Simulation summary

* B4P2BiSb in P3m1, no. 156: WC (remark: doubtful: it includes the strain energy of another functional's geometry) E_form 0.29 eV/atom
* Ag2Cu4Pt in Imm2, no. 44: DFT-PBEsol E_form 0.04 eV/atom
* Rb2IrBr5 in P4/mmm, no. 123: DFT-PBEsol E_form -1.11 eV/atom
* NaCaLaBr6 in P3, no. 143: DFT (r2SCAN) E_form -2.29 eV/atom
* BaPbCl4 in P4/mmm: GAM E_form -1.89 eV/atom
* Zr3MoCN3 in P4/mmm: DFT (r2SCAN) E_form -1.34 eV/atom
* SiGe8C in R3m, no. 160: DFT (r2SCAN) E_form 0.27 eV/atom
* GaSCl in Amm2, no. 38: RPA@r2SCAN E_form -0.91 eV/atom
* TaPt2Pd in Pmmn, no. 59: DFT (r2SCAN) E_form -0.72 eV/atom
* In5As2Sb3 in Immm: DFT-PBEsol E_form -0.01 eV/atom
* BaAu2HfSe4 in I222, no. 23: PET-OMAD-S (machine-learned potential) E_form -0.93 eV/atom
* MnFe3 in R-3m, no. 166: PET-OMat-S (machine-learned potential) E_form 0.05 eV/atom
* Gd3YCd12 in P-6m2: PET-OMat-S (machine-learned potential) E_form -0.30 eV/atom
* VMnPt4Al2 in P4mm: hybrid DFT (HSE06) (remark: doubtful: it includes the strain energy of another functional's geometry) E_form -1.00 eV/atom
* Ta2VSnSe8 in P3m1: TM (remark: doubtful: it includes the strain energy of another functional's geometry) E_form -0.66 eV/atom
* SrLaZn2Si2 in Pmma, no. 51: r2SCAN+rVV10 (remark: doubtful: it includes the strain energy of another functional's geometry) E_form -0.61 eV/atom
* ZnCoSe2 in P-4m2, no. 115: r2SCAN+rVV10 (remark: not the ground state) E_form -0.36 eV/atom
* NiSnBi in R-3m, no. 166: HSE06+D3(BJ) E_form -0.17 eV/atom
* TaNbTe in P4mm, no. 99: MS2 (remark: doubtful: it includes the strain energy of another functional's geometry) E_form -0.30 eV/atom
* Ni3PdPt4Sn4 in Cm, no. 8: DFT (r2SCAN) E_form -0.26 eV/atom
* C2CuN2Se2 in C2/m, no. 12: HSE06+D3(BJ) E_form 0.50 eV/atom
* RuTeSe in P2/m, no. 10: hybrid DFT (HSE06) (remark: doubtful: it includes the strain energy of another functional's geometry) E_form -0.51 eV/atom
* AgIn2BiSe2 in I-4m2, no. 119: hybrid DFT (HSE06) E_form -0.33 eV/atom
* HfNi4Li in F-43m, no. 216: SevenNet-l3i5 (machine-learned potential) E_form -0.39 eV/atom
* Cu3AgCd2Si2Se4Te4 in C2: DFT (r2SCAN) E_form -0.33 eV/atom
* GaAl2B5N8 in P3m1, no. 156: rVV10 E_form -0.40 eV/atom
* GaAl3BAs5 in R3m, no. 160, R3m-type order, 7% pairs of dissimilar atoms: PET-MAD-S 1.6+D3(BJ) (machine-learned potential) E_form -0.34 eV/atom
* ZrSnPt2Se8 in P1: DFT (LDA) (remark: doubtful: it includes the strain energy of another functional's geometry) E_form -0.59 eV/atom
* HfZrSiO6 in I4mm: MS-B86bl (remark: doubtful: it includes the strain energy of another functional's geometry) E_form -2.54 eV/atom
* Sc2SbSe in R-3m, no. 166: BLYP (remark: doubtful: it includes the strain energy of another functional's geometry) E_form -1.25 eV/atom
* Mo2TiSi2C5 in P3m1, no. 156: MS1 (remark: doubtful: it includes the strain energy of another functional's geometry) E_form 0.29 eV/atom
* PSO in I4/mmm, no. 139: rSCAN (remark: doubtful: it includes the strain energy of another functional's geometry) E_form -0.12 eV/atom